Compound	Symmetry	Method	Result	measured
O2Sr	C2, #5	DFT (r2SCAN)	theoretical density 4.42 g/cc; E_hull (compound itself excluded from the hull) 221 meV/atom; cohesion energy 4.37 eV per atom	O2Sr (I4/mmm): density 4.78 g/cm³
Co3SiY	P4/nmm, #129	DFT (r2SCAN)	theoretical density 6.47 g/cc; E_hull (compound itself excluded from the hull) 46 meV/atom; cohesion energy 4.98 eV per atom; density of states at the Fermi energy 0.59 per eV per atom	-